formula	space group	theory	calculated absorption onset relative to the band gap [eV]	direct absorption onset at α = 10 μm⁻¹ [eV]	direct absorption coefficient at 589 nm [per μm]	limiting efficiency of a 0.5-micrometre-thick solar cell based on the direct absorption spectrum [%]
MgSi₂B₁₂	Pnma	r2SCAN shifted to the HSE06 gap	0.47	3.63	0.00	3.3
RbPaSeS₂	P4/mmm	r2SCAN+rVV10 shifted to the HSE06 gap	0.02	1.95	29	25.1